We ran PBE on tetragonal Pb2SnTiO6 (P4/mmm, No. 123) and found that its formation energy is -1.77 eV per atom.
We ran PBE+U on Gd2Co3OsGe4 (P-4m2) and found that its formation energy is -0.53 eV per atom.
Experimentally, WO3 (monoclinic, P21/c) has a formation enthalpy of -842.7 kJ/mol, or -2.184 eV/atom (298 K). When cubic WO3 (tungsten trioxide) (Im-3, No. 204) is calculated with PBE, the formation energy is -2.13 eV per atom.
When tetragonal Ru2CoPtSi8 (P4mm, No. 99) is calculated with r²SCAN (remark: doubtful: it includes the strain energy of another functional's geometry), the formation energy is -0.35 eV per atom.
When tetragonal Pt5InSi (P4/mmm, No. 123) is calculated with PBE, the formation energy is -0.53 eV per atom.
We ran PBE+D3(BJ) on trigonal NbSbI (P3m1, No. 156) and found that its formation energy is -0.17 eV per atom.
When monoclinic RuPtCu2Al8 (C2, No. 5) is calculated with r²SCAN (remark: doubtful: it includes the strain energy of another functional's geometry), the formation energy is -0.38 eV per atom.
We ran SevenNet-0 (machine-learned potential) on tetragonal MgLaInO4 (I4mm, No. 107) and found that its formation energy is -2.32 eV per atom.